formula & symmetry & functional & volume [Å³ per atom] \\
\hline
cubic sodium cadmium zinc fluoride (Na2CdZnF6) & No. 225 & MS2 & 14.6 \\